DFT results

Formula, Space group, System, Theory, Remark, Result
Ba₄CaAl₅Sn, "P6̄m2, No. 187", "Bi dopant on a Sn site, substituted fraction x = 1/4", r²SCAN+rVV10, -, density of states within about 0.4 eV of the Fermi level 0.290 states/eV per atom
Ca₂Au₉Sn, "C2/m, No. 12", "Cd dopant on an Au site (6-fold site), substituted fraction x = 1/27", r²SCAN+SOC, "doubtful: the cells may differ in a second way, such as a distortion that only some of them made, so their differences needn't come from the stated change", density of states within about 0.4 eV of the Fermi level 0.345 states/eV per atom
LaNiGa₃, "I4mm, No. 107", "Zn dopant on a Ga site (6-fold site), substituted fraction x = 1/15", GGA-PBEsol, -, density of states within about 0.4 eV of the Fermi level 0.529 states/eV per atom
K2Sc2Bi2Se, I4/mmm, "Sb substituting for Se, 1 in 5", GGA-PBEsol, -, density of states within about 0.4 eV of the Fermi level 0.330 states/eV per atom
Ti₆PdSb₂, "P31m, No. 157", "neutral Sb-site vacancy, supercell size: 27 atoms", DFT-LDA, -, density of states within about 0.4 eV of the Fermi level 1.198 states/eV per atom
Hf₅Te₄, "I4/m, No. 87", "Pt dopant on a Hf site (12-fold site), 10% Pt-doped", HSEsol, -, density of states within about 0.4 eV of the Fermi level 0.430 states/eV per atom
Y₂BiO₂, "I4/mmm, No. 139", -, OFR2, -, density of states within about 0.4 eV of the Fermi level 0.129 states/eV per atom
RhCo₂Al₃, "P4/mmm, No. 123", "neutral antisite Co on the Rh sublattice, supercell size: 24 atoms", GGA-PBEsol, -, density of states within about 0.4 eV of the Fermi level 0.459 states/eV per atom; net spin moment of the cell 0.002 μB; largest spin moment on one atom 0.000 μB; spin polarisation near the Fermi level 1.58 %
SrZrCu₁₀, "Pmmm, No. 47", -, vdW-DF-cx, -, density of states within about 0.4 eV of the Fermi level 0.542 states/eV per atom
CaIn₂Zn₄, "I4/mmm, No. 139", -, SCAN, doubtful, density of states within about 0.4 eV of the Fermi level 0.340 states/eV per atom
Sb₁₀Se₃, "R3̄m, No. 166", -, rVV10, -, density of states within about 0.4 eV of the Fermi level 0.173 states/eV per atom
NbW₃S₇Te, "P3m1, No. 156", "P dopant on a S site (site 4 of 7), substituted fraction x = 1/21", HSE06+D3(BJ), -, density of states within about 0.4 eV of the Fermi level 0.283 states/eV per atom
HfRu₃C, "Pm3̄m, No. 221", "Zr dopant on a Hf site, substituted fraction x = 1/8", HSE, -, density of states within about 0.4 eV of the Fermi level 0.213 states/eV per atom
Ti₂ZnSb₃, "P4̄m2, No. 115", "neutral Ti-site vacancy, supercell size: 24 atoms", GGA-PBEsol, -, density of states within about 0.4 eV of the Fermi level 0.681 states/eV per atom
ZrAuAl₂, "P4/mmm, No. 123", -, r²SCAN+SOC, -, density of states within about 0.4 eV of the Fermi level 0.375 states/eV per atom
W₃Mo₃Al₂, "R32, No. 155", "Ge dopant on an Al site, substituted fraction x = 1/8", mTASK, -, density of states within about 0.4 eV of the Fermi level 0.385 states/eV per atom
CaMgZn2Al2, P-3m1, "Hg substituting for Zn, 1 in 12", r²SCAN, -, density of states within about 0.4 eV of the Fermi level 0.345 states/eV per atom
ZrTaIr₂, "P4/mmm, No. 123", "Co dopant on an Ir site, substituted fraction x = 1/16", r²SCAN, -, density of states within about 0.4 eV of the Fermi level 0.674 states/eV per atom
Co₃Si, "P6₃/mmc, No. 194", -, GGA-PBEsol, -, density of states within about 0.4 eV of the Fermi level 1.344 states/eV per atom
V₂Te₃, -, "Bi dopant on a Te site (site 1 of 3) in a sheet, 16.7% Bi-doped", r²SCAN, -, density of states within about 0.4 eV of the Fermi level 0.501 states/eV per atom
CrB-type scandium monosilicide, -, "Be dopant on a Si site, substituted fraction x = 1/14", r²SCAN, -, density of states within about 0.4 eV of the Fermi level 0.511 states/eV per atom
HfTiCu₂Ge₄, "P4mm, No. 99", "neutral antisite Cu on the Ti sublattice, supercell size: 32 atoms", GGA-PBEsol, -, density of states within about 0.4 eV of the Fermi level 0.382 states/eV per atom
Ga₃N₂As, "P3m1, No. 156", "neutral N-site vacancy (site 3 of 4), supercell size: 36 atoms", HSE, -, density of states within about 0.4 eV of the Fermi level 0.112 states/eV per atom
Co₄InSe₈, "F4̄3m, No. 216", "Bi dopant on an In site, substituted fraction x = 1/4", r²SCAN+SOC, -, density of states within about 0.4 eV of the Fermi level 0.482 states/eV per atom